Ge1 O8 Rb8 Si1 in No. 1 was studied in MS2 (remark: doubtful: it includes the strain energy of another functional's geometry), where its enthalpy of mixing ΔH_mix from the P-1 end members Rb4SiO4 and Rb4GeO4 equals 1.043 meV per atom.